Calculated properties

At the PBEsol ΔSCF on r²SCAN+rVV10 geometries level, a surface Rh atom (bonded to 9 Rh, and to 2 C of the adsorbate; 0.2 Å above the adsorbate-free surface's top heavy atom) beside intact adsorbed hexafluoroacetylacetone (enol) on bare Rh(111) slab (coverage 1.01 per nm²) (remark: its lab check passed, but had no case like this) shows a core-level Rh 3d5/2 binding energy (from the Fermi level, calibrated to one measured line) of 307.24 eV and a core-level Rh 3d5/2 binding-energy shift (relative to the substrate's own line) of 0.02 eV.